Computed values

[HSE12s] RuCoNiAl, (100)-cut slab, about 7 Å thick, with platinum in place of the outermost aluminum: N(E) within ~0.2 eV of E_F = 0.222 states/eV per atom, DOS spin polarization near E_F = -9.95 %, largest single-site spin moment (m_max) = 2.531 Bohr magnetons
[MS2] CaPdRhGeP in C2: N(E) within ~0.4 eV of E_F = 0.565 states/eV per atom